{"compound": "tetragonal SnPdRh2", "space_group": "P4/mmm", "method": "r2SCAN", "mean Bader charge (Rh) [e]": -0.31, "mean Bader charge (Pd) [e]": -0.27, "mean Bader charge (Sn) [e]": 0.89}
{"compound": "cubic PuLaCs2O6", "space_group": "Fm-3m", "method": "r2SCAN", "mean electron mass [electron masses]": 22.00}
{"compound": "triclinic Sn4TiO10", "space_group": "P-1", "method": "r2SCAN", "electrons per atom (filled shells, Ti 3d)": 1.9, "band centre from the valence band top (filled shells, Ti 3d) [eV]": -3.29, "electrons per atom (filled shells, Sn 5s)": 0.6, "band centre from the valence band top (filled shells, Sn 5s) [eV]": -6.74, "electrons per atom (filled shells, Sn 5p)": 0.9, "band centre from the valence band top (filled shells, Sn 5p) [eV]": -4.06}
{"compound": "Rb2P3", "space_group": "Fddd", "method": "HSE06", "theoretical band gap [eV]": 1.73}